Computed values

Task: estimate the PBEsol result for the (001) surface of YZn2Sn2 (space group Cmcm) (8.6 Å film).
Answer: work function 4.02 eV

Q: What does LDA give for a two-dimensional crystal of MoReS4 (space group Pmmn, orthorhombic) (N = 2 layers)?
A: The work function is 4.66 eV.

Task: estimate the vdW-DF3-opt1 result for the Ru2PtNiAl4 (1 1 0) surface (space group P4/mmm, tetragonal) (10.6 Å thick).
Answer: work function 5.05 eV

Task: estimate the vdW-DF-cx result for the Ca3Bi2Sb (10-10) surface (space group P6_3/mcm, hexagonal) (7.2 Å thick).
Answer: work function 3.26 eV

Task: estimate the PBEsol result for a thin film exposing the (010) face of NiV2Se4 (ca. 8 Å thick, outermost selenium exchanged for tellurium).
Answer: work function 4.84 eV

Task: estimate the PBEsol result for the Co3CuAl2 (11-20) surface (space group P3m1, trigonal) (3.9 Å thick).
Answer: work function 4.27 eV

Task: estimate the r2SCAN+SOC result for the HfPdCu (1 1 0) surface (space group I4mm, tetragonal) (9.5 Å thick).
Answer: work function 4.35 eV

Q: What does TASK give for the BaAgSn (0 0 1) surface (space group P2_13, cubic) (14.5 Å thick)?
A: The work function is 2.89 eV.

Task: estimate the WC result for the HfPtGe (0 0 1) surface (space group Pnma, orthorhombic) (19.1 Å thick).
Answer: work function 4.01 eV

Task: estimate the r2SCAN result for the (010) surface of Zr2Ta2MoC5 (space group Imm2) (6.8 Å film).
Answer: work function 3.39 eV

Q: What does HSE03 give for the Ta8Pt (0 0 1) surface (space group Fmmm, orthorhombic) (6.8 Å thick)?
A: The work function is 4.82 eV.

Task: estimate the HSE06 result for the VCu2 (10-11) surface (space group P6/mmm, hexagonal) (10.0 Å thick).
Answer: work function 4.49 eV

Task: estimate the r2SCAN+D3(BJ) result for the NbVB (1 0 0) surface (space group I4/mmm, tetragonal) (8.2 Å thick).
Answer: work function 3.98 eV

Task: estimate the HSE06 result for the (110) surface of TiPdCuIn (space group F-43m) (4.4 Å film).
Answer: work function 4.19 eV

Task: estimate the HISS result for the CaPdNiP2 (1 0 0) surface (space group I-4m2, tetragonal) (6.0 Å thick) (remark: doubtful).
Answer: work function 3.93 eV

Q: What does N12 give for a thin film exposing the (101) face of Lu2BiO2 (approximately 7 Å thick, indexed in the ordered unit cell, with La on the outermost Lu sites) (remark: doubtful)?
A: The work function is 1.56 eV.

Q: What does HSE06 give for a thin film exposing the (110) face of MoNi2Zn (around 7 Å in thickness)?
A: The work function is 4.34 eV.

Task: estimate the TASK result for the SrIr2In2 (1 0 0) surface (space group P4/nmm, tetragonal) (6.7 Å thick).
Answer: work function 3.25 eV

Q: What does PBEsol give for the PtNi2CuAl4 (1 1 0) surface (space group P4mm, tetragonal) (10.3 Å thick)?
A: The work function is 4.78 eV.

Task: estimate the r2SCAN+rVV10 result for the Zr2TaRh (1 1 0) surface (space group P4/mmm, tetragonal) (7.0 Å thick).
Answer: work function 4.18 eV

Q: What does PBEsol give for the Zr2TaSi2 (1 0 0) surface (space group P4/mbm, tetragonal) (17.1 Å thick)?
A: The work function is 3.80 eV.

Q: What does PBEsol give for the Rh4CoNi5 (1 1 0) surface (space group C2/m, monoclinic) (10.5 Å thick)?
A: The work function is 4.87 eV.

Q: What does HSE03 give for the La6P5S (0 1 0) surface (space group C2/m, monoclinic) (18.9 Å thick)?
A: The work function is 2.90 eV.

Q: What does HSE06 give for the V4CrMn3 (1 1 0) surface (space group P4/mmm, tetragonal) (8.0 Å thick)?
A: The work function is 4.99 eV.

Q: What does r2SCAN give for the Ag2GaS3 (0 1 0) surface (space group Cc, monoclinic) (12.0 Å thick)?
A: The work function is 6.16 eV.

Task: estimate the v2-sregTM result for a (110) film of AgIn5 (about 9 Å thick, with Cd for the outermost In).
Answer: work function 4.13 eV

Q: What does PBEsol give for a nitrogen dopant on a sulfur site in a sheet of GeS (doped with 6.25% nitrogen) (remark: doubtful: a missing or small moment may come from starting with too little spin, or none)?
A: The work function is 5.90 eV.

Task: estimate the r2SCAN+SOC result for the Ir3Pt (1 1 0) surface (space group P4/mmm, tetragonal) (5.8 Å thick).
Answer: work function 5.53 eV

Task: estimate the HSE06 result for the (110) surface of Zr3InC (space group C2/m) (8.4 Å film).
Answer: work function 3.34 eV

Q: What does HSE06 give for the Fe2PdNi6 (0 0 1) surface (space group C2/m, monoclinic) (21.4 Å thick)?
A: The work function is 4.12 eV.

Task: estimate the r2SCAN result for the Hf2NiCu3Ga2 (11-20) surface (space group P3m1, trigonal) (8.2 Å thick).
Answer: work function 4.62 eV

Task: estimate the PBEsol result for the Pt3Pd2Cu (10-10) surface (space group P-3m1, trigonal) (7.1 Å thick).
Answer: work function 5.39 eV